First-principles data

[HSE06 hybrid DFT] γ-Ta2Ba4O9 (#176), Ca-on-Ta substitution, 1 in 4 (remark: doubtful: the run may have ended in a false, metastable or unconverged electronic or spin state): calculated widest gap near the Fermi level = 1.951 eV, calculated gap between filled and empty levels = 0.503 eV, net spin moment of the cell = 1 μB, largest spin moment on one atom = 0.321 μB